Calculated properties

Within r2SCAN+rVV10, HgFeCl14 (#5) is found to have a Fe–Cl nearest-neighbor distance of 2.11 angstrom, a smallest chlorine–chlorine separation d_min of 2.26 angstrom and a Hg–Cl nearest-neighbor distance of 2.53 angstrom.

CsCuCl6 (P-1) was studied in HSE06, where its theoretical band gap equals 1.8 eV.